First-principles data

Compound	Space group	Functional	Result
BaLa2(Te3O8)(TeO3)2	C2/c	r2SCAN shifted to the HSE06 gap	n(589 nm) at 8° from the a axis 2.02; n (E ∥ b, λ = 589 nm) 2.05; refractive index (589 nm, nearly ⊥ ab plane) 2.11
Sc2Ni3CuSi4	P-4m2	r2SCAN	dNN(Ni–Si) 2.21 Å; dNN(Cu–Si) 2.32 Å; dNN(Sc–Si) 2.89 Å